Computed values

compound & symmetry & system & theory & remark & planar fault energy [mJ/m²] \\
\hline
InAs & F-43m & twin lamella three spacings thick on (111), both faces together & LDA on r2SCAN geometries & not checked against measurements & 34.2 \\